When AgHgAsS3 (Cc) is calculated with DFT (r2SCAN) (remark: signs depend on the cell's orientation), the piezoelectric charge coefficient d31 is -7.7 pC/N, the piezoelectric charge coefficient d32 is 9.6 pC/N, the piezoelectric charge coefficient d33 is -3.6 pC/N and the piezoelectric charge coefficient d35 is 32.4 pC/N.
When Mg2GaSbO6 (R3) is calculated with DFT (r2SCAN) (remark: signs depend on the cell's orientation), the piezoelectric charge coefficient d11 is -0.8 pC/N, the piezoelectric charge coefficient d14 is 0.7 pC/N, the piezoelectric charge coefficient d15 is 5.1 pC/N, the piezoelectric charge coefficient d22 is 1.5 pC/N, the piezoelectric charge coefficient d31 is -0.4 pC/N and the piezoelectric charge coefficient d33 is 1.8 pC/N.
When Cu3Fe4V6O24 (P1) is calculated with r2SCAN+U and HSE06 (remark: signs depend on the cell's orientation), the piezoelectric charge coefficient d21 is -0.4 pC/N, the piezoelectric charge coefficient d22 is 0.2 pC/N, the piezoelectric charge coefficient d23 is 0.6 pC/N, the piezoelectric charge coefficient d24 is 2.3 pC/N, the piezoelectric charge coefficient d25 is -1.1 pC/N and the piezoelectric charge coefficient d26 is -1.1 pC/N.
When CaBi2TiO6 (R3) is calculated with DFT (r2SCAN) (remark: signs depend on the cell's orientation), the piezoelectric charge coefficient d11 is -39.1 pC/N, the piezoelectric charge coefficient d14 is -135 pC/N, the piezoelectric charge coefficient d15 is -144 pC/N, the piezoelectric charge coefficient d22 is -121 pC/N, the piezoelectric charge coefficient d31 is -5.1 pC/N and the piezoelectric charge coefficient d33 is -23.8 pC/N.
When AgZnGaSe<sub>3</sub> (#8) is calculated with r2SCAN+rVV10 and r2SCAN (remark: signs depend on the cell's orientation), the piezoelectric charge coefficient d31 is -0.1 pC/N, the piezoelectric charge coefficient d32 is 0.3 pC/N, the piezoelectric charge coefficient d33 is -0.7 pC/N and the piezoelectric charge coefficient d35 is -3.6 pC/N.
We ran r2SCAN and HSE06 on AgMg<sub>2</sub>WO<sub>6</sub> (#1) (remark: signs depend on the cell's orientation) and found that its piezoelectric charge coefficient d21 is -0.6 pC/N, its piezoelectric charge coefficient d22 is 1.3 pC/N, its piezoelectric charge coefficient d23 is 1.3 pC/N, its piezoelectric charge coefficient d24 is 9.6 pC/N, its piezoelectric charge coefficient d25 is 4.1 pC/N and its piezoelectric charge coefficient d26 is 2.3 pC/N.
When KLaGeS<sub>4</sub> (#4) is calculated with r2SCAN+rVV10 and r2SCAN (remark: signs depend on the cell's orientation), the piezoelectric charge coefficient d14 is -0.9 pC/N, the piezoelectric charge coefficient d16 is -2.6 pC/N, the piezoelectric charge coefficient d21 is 1.3 pC/N, the piezoelectric charge coefficient d22 is 15.6 pC/N, the piezoelectric charge coefficient d23 is -6.2 pC/N and the piezoelectric charge coefficient d25 is -1.4 pC/N.
We ran DFT (r2SCAN) on KCd(NO<sub>2</sub>)<sub>3</sub> (#146) (remark: signs depend on the cell's orientation) and found that its piezoelectric charge coefficient d11 is 11.1 pC/N, its piezoelectric charge coefficient d14 is -7.0 pC/N, its piezoelectric charge coefficient d15 is -9.1 pC/N, its piezoelectric charge coefficient d22 is -3.1 pC/N, its piezoelectric charge coefficient d31 is 1.4 pC/N and its piezoelectric charge coefficient d33 is -6.2 pC/N.
We ran r2SCAN+rVV10 and r2SCAN on BGGSe (#1) (remark: signs depend on the cell's orientation) and found that its piezoelectric charge coefficient d31 is 2.2 pC/N, its piezoelectric charge coefficient d32 is 1.2 pC/N, its piezoelectric charge coefficient d33 is -8.4 pC/N, its piezoelectric charge coefficient d34 is -16.1 pC/N, its piezoelectric charge coefficient d35 is 7.3 pC/N and its piezoelectric charge coefficient d36 is -7.5 pC/N.
We ran r2SCAN+rVV10 and r2SCAN on BaSrTeSe (#160) (remark: signs depend on the cell's orientation) and found that its piezoelectric charge coefficient d15 is 0.9 pC/N, its piezoelectric charge coefficient d22 is -0.7 pC/N, its piezoelectric charge coefficient d31 is 0.9 pC/N and its piezoelectric charge coefficient d33 is -1.0 pC/N.
When NH<sub>4</sub>NaPO<sub>3</sub>F·H<sub>2</sub>O (#7) is calculated with r2SCAN+rVV10 and r2SCAN (remark: signs depend on the cell's orientation), the piezoelectric charge coefficient d31 is -0.9 pC/N, the piezoelectric charge coefficient d32 is 1.2 pC/N, the piezoelectric charge coefficient d33 is 0.1 pC/N and the piezoelectric charge coefficient d35 is -10.5 pC/N.
When MgZn<sub>2</sub>O<sub>3</sub> (#44) is calculated with DFT (r2SCAN) (remark: signs depend on the cell's orientation), the piezoelectric charge coefficient d15 is 11.0 pC/N, the piezoelectric charge coefficient d24 is -11.2 pC/N, the piezoelectric charge coefficient d31 is 5.4 pC/N, the piezoelectric charge coefficient d32 is -5.6 pC/N and the piezoelectric charge coefficient d33 is 0.0 pC/N.
When selenium disulphide (#1) is calculated with r2SCAN+rVV10 and r2SCAN (remark: signs depend on the cell's orientation), the piezoelectric charge coefficient d21 is -2.9 pC/N, the piezoelectric charge coefficient d22 is 8.1 pC/N, the piezoelectric charge coefficient d23 is -2.4 pC/N, the piezoelectric charge coefficient d24 is -1.7 pC/N, the piezoelectric charge coefficient d25 is -3.3 pC/N and the piezoelectric charge coefficient d26 is 6.6 pC/N.
When BeGeSb2 (I-42d) is calculated with r2SCAN+rVV10 and r2SCAN (remark: signs depend on the cell's orientation), the piezoelectric charge coefficient d14 is -1.0 pC/N and the piezoelectric charge coefficient d36 is -1.2 pC/N.
When KMn(CO3)F (P-6c2) is calculated with r2SCAN+U and HSE06 (remark: signs depend on the cell's orientation), the piezoelectric charge coefficient d22 is -3.8 pC/N.
When silicon(II) sulfide (#36) is calculated with r2SCAN+rVV10 and r2SCAN (remark: signs depend on the cell's orientation), the piezoelectric charge coefficient d15 is -1.6 pC/N, the piezoelectric charge coefficient d24 is 1.1 pC/N, the piezoelectric charge coefficient d31 is 0.4 pC/N, the piezoelectric charge coefficient d32 is -3.5 pC/N and the piezoelectric charge coefficient d33 is -3.5 pC/N.
When ordered Sr<sub>1.25</sub>Ca<sub>0.75</sub>Si (#6) is calculated with DFT (r2SCAN) (remark: signs depend on the cell's orientation), the piezoelectric charge coefficient d31 is -0.2 pC/N, the piezoelectric charge coefficient d32 is -2.9 pC/N, the piezoelectric charge coefficient d33 is 3.3 pC/N and the piezoelectric charge coefficient d35 is 5.5 pC/N.
We ran DFT (r2SCAN) on CaLaAl<sub>3</sub>O<sub>7</sub> (#35) (remark: signs depend on the cell's orientation) and found that its piezoelectric charge coefficient d15 is 5.8 pC/N, its piezoelectric charge coefficient d24 is -12.3 pC/N, its piezoelectric charge coefficient d31 is -0.1 pC/N, its piezoelectric charge coefficient d32 is 0.1 pC/N and its piezoelectric charge coefficient d33 is 0.2 pC/N.
When Sr3CrSbO7 (I4mm) is calculated with r2SCAN+U and HSE06 (remark: signs depend on the cell's orientation), the piezoelectric charge coefficient d15 is -5.3 pC/N, the piezoelectric charge coefficient d31 is 0.3 pC/N and the piezoelectric charge coefficient d33 is -3.8 pC/N.
We ran DFT (r2SCAN) on Na<sub>3</sub>BeAlSi<sub>2</sub>O<sub>8</sub> (#18) (remark: signs depend on the cell's orientation) and found that its piezoelectric charge coefficient d14 is -1.4 pC/N, its piezoelectric charge coefficient d25 is 0.7 pC/N and its piezoelectric charge coefficient d36 is -0.4 pC/N.
When Ba<sub>2</sub>GeS<sub>5</sub> (#8) is calculated with r2SCAN+rVV10 and r2SCAN (remark: signs depend on the cell's orientation), the piezoelectric charge coefficient d31 is -9.7 pC/N, the piezoelectric charge coefficient d32 is 0.5 pC/N, the piezoelectric charge coefficient d33 is 10.7 pC/N and the piezoelectric charge coefficient d35 is 2.5 pC/N.
We ran r2SCAN+rVV10 and r2SCAN on Cu2In2Te3S (C2) (remark: signs depend on the cell's orientation) and found that its piezoelectric charge coefficient d34 is 3.0 pC/N and its piezoelectric charge coefficient d36 is 1.0 pC/N.
When ordered Sn<sub>0.5</sub>Ge<sub>0.25</sub>Si<sub>0.25</sub> (#122) is calculated with DFT (r2SCAN) (remark: signs depend on the cell's orientation), the piezoelectric charge coefficient d14 is 0.6 pC/N and the piezoelectric charge coefficient d36 is 0.6 pC/N.
We ran r2SCAN and HSE06 on alpha-copper iodate (remark: signs depend on the cell's orientation) and found that its piezoelectric charge coefficient d34 is 25.7 pC/N and its piezoelectric charge coefficient d36 is -4.1 pC/N.
When MgScAlO<sub>4</sub> (#160) is calculated with DFT (r2SCAN) (remark: signs depend on the cell's orientation), the piezoelectric charge coefficient d15 is 3.1 pC/N, the piezoelectric charge coefficient d22 is 2.1 pC/N, the piezoelectric charge coefficient d31 is 1.9 pC/N and the piezoelectric charge coefficient d33 is -4.4 pC/N.
When V<sub>2</sub>MoSiO<sub>6</sub> (#1) is calculated with r2SCAN+U and HSE06 (remark: signs depend on the cell's orientation), the piezoelectric charge coefficient d21 is -1.9 pC/N, the piezoelectric charge coefficient d22 is 2.7 pC/N, the piezoelectric charge coefficient d23 is -0.6 pC/N, the piezoelectric charge coefficient d24 is 4.6 pC/N, the piezoelectric charge coefficient d25 is 3.9 pC/N and the piezoelectric charge coefficient d26 is 0.4 pC/N.
When ZnAl<sub>2</sub>SeS<sub>3</sub> (#1) is calculated with DFT (r2SCAN) (remark: signs depend on the cell's orientation), the piezoelectric charge coefficient d11 is 0.1 pC/N, the piezoelectric charge coefficient d12 is 0.0 pC/N, the piezoelectric charge coefficient d13 is 0.1 pC/N, the piezoelectric charge coefficient d14 is -2.9 pC/N, the piezoelectric charge coefficient d15 is -0.2 pC/N and the piezoelectric charge coefficient d16 is 0.0 pC/N.
When MgInGaTe4 (I-4) is calculated with r2SCAN+rVV10 and r2SCAN (remark: signs depend on the cell's orientation), the piezoelectric charge coefficient d14 is 4.3 pC/N, the piezoelectric charge coefficient d15 is 1.8 pC/N, the piezoelectric charge coefficient d31 is -0.4 pC/N and the piezoelectric charge coefficient d36 is 5.3 pC/N.
We ran r2SCAN+rVV10 and r2SCAN on Sr<sub>2</sub>ZnSbAs (#36) (remark: signs depend on the cell's orientation) and found that its piezoelectric charge coefficient d15 is -1.0 pC/N, its piezoelectric charge coefficient d24 is -7.9 pC/N, its piezoelectric charge coefficient d31 is 2.4 pC/N, its piezoelectric charge coefficient d32 is -7.4 pC/N and its piezoelectric charge coefficient d33 is 3.9 pC/N.
We ran DFT (r2SCAN) on AgCuCdSiSe4 (I-4) (remark: signs depend on the cell's orientation) and found that its piezoelectric charge coefficient d14 is 8.0 pC/N, its piezoelectric charge coefficient d15 is -1.3 pC/N, its piezoelectric charge coefficient d31 is -0.5 pC/N and its piezoelectric charge coefficient d36 is 4.8 pC/N.
We ran DFT (r2SCAN) on Ag<sub>2</sub>Ga<sub>2</sub>SeS<sub>3</sub> (#5) (remark: signs depend on the cell's orientation) and found that its piezoelectric charge coefficient d34 is 9.8 pC/N and its piezoelectric charge coefficient d36 is 9.6 pC/N.
When CaZn<sub>2</sub>WN<sub>4</sub> (#31) is calculated with DFT (r2SCAN) (remark: signs depend on the cell's orientation), the piezoelectric charge coefficient d15 is 0.8 pC/N, the piezoelectric charge coefficient d24 is 14.6 pC/N, the piezoelectric charge coefficient d31 is 3.9 pC/N, the piezoelectric charge coefficient d32 is 1.5 pC/N and the piezoelectric charge coefficient d33 is -6.9 pC/N.